When BaAuIn2Si(100) surface (No. 107) (film thickness 9.2 Å) is calculated with r²SCAN, the surface energy is 0.69 J/m^2.
We ran r²SCAN on neutral interstitial La in La3Pd (No. 63) (24-site supercell) and found that its electronic DOS in a window of about ±0.4 eV centered on the Fermi energy is 1.156 states/eV per atom.
We ran PBEsol on the (010) surface of Pd3NiZn2 (Cmmm) (6.3 Å film) and found that its surface energy is 1.68 J/m^2.
We ran PET-OMat-S (machine-learned potential) on ThTlAuS3 (No. 63) and found that its bulk modulus B0 is 25 GPa.